DFT results

With DFT-r2SCAN, we obtain for KNaCu2S2 in Pnnm an atomic volume of 19.8 Å3/atom.
With DFT-HSE06, we obtain for CuMo in Pnma, orthorhombic a theoretical VBM–CBM gap of 0.00 eV.